DFT (r2SCAN) run on K2NiF4-type CrSr2O4 finished: net magnetization = 0.00 μB/atom
DFT (r2SCAN) run on Sr5As2S2 in C2/m finished: net magnetization = 0.00 μB/atom
DFT (r2SCAN) run on cubic pyrochlore Tm2Ge2O7 (remark: 4f moments left out) finished: net magnetization = 0.00 μB/atom
DFT (r2SCAN) run on Ga3C in P6/mmm finished: net magnetization = 0.00 μB/atom
r2SCAN+rVV10 run on Zn2BeSe3 in Cc finished: net magnetization = 0.00 μB/atom
DFT (r2SCAN) run on CdAuS2 in P-1 finished: net magnetization = 0.00 μB/atom
DFT (r2SCAN) run on tetragonal VPd2LaO6 in No. 132 finished: net magnetization = 0.00 μB/atom
r2SCAN+U run on trigonal TiGaSc2O6 in No. 157 finished: net magnetization = 0.00 μB/atom
r2SCAN+rVV10 run on rhombohedral Si3BN5 in No. 148 finished: net magnetization = 0.00 μB/atom
DFT (r2SCAN) run on monoclinic VCrCoCaSe6 in No. 13 finished: net magnetization = 0.00 μB/atom
DFT (r2SCAN) run on tetragonal Zn2PdRh in No. 123 finished: net magnetization = 0.00 μB/atom
DFT (r2SCAN) run on tetragonal Ba2Ge2Bi in No. 127 finished: net magnetization = 0.00 μB/atom
r2SCAN+U run on orthorhombic CrMnSiO4 in No. 62 finished: net magnetization = 0.14 μB/atom
r2SCAN+rVV10 run on tetragonal RuY2O7 in No. 127 finished: net magnetization = 0.00 μB/atom
DFT (r2SCAN) run on rhombohedral Ru8MnTi3Zr12O4 in No. 166 finished: net magnetization = 0.00 μB/atom
r2SCAN+rVV10 run on SbB2O3F3 in P1 finished: net magnetization = 0.00 μB/atom
r2SCAN+rVV10 run on trigonal Li2Y2Ge2Mo9O24 in No. 156 (remark: the magnetic order is undecided) finished: net magnetization = 0.00 μB/atom
DFT (r2SCAN) run on cubic Sn2Hg3Cs2 in No. 215 finished: net magnetization = 0.00 μB/atom
DFT (r2SCAN) run on tetragonal SnZrBaO5 in No. 119 finished: net magnetization = 0.00 μB/atom
r2SCAN+U run on monoclinic CrMnO3 in No. 9 (remark: the magnetic order is undecided) finished: net magnetization = 0.20 μB/atom
DFT (r2SCAN) run on hexagonal NbCu3O4 in No. 173 finished: net magnetization = 0.00 μB/atom
DFT (r2SCAN) run on cubic MoBaO3 in No. 201 finished: net magnetization = 0.15 μB/atom
DFT (r2SCAN) run on tetragonal AlTiSc2 in No. 139 finished: net magnetization = 0.00 μB/atom
DFT (r2SCAN) run on rhombohedral In2Pt6Y in No. 160 finished: net magnetization = 0.00 μB/atom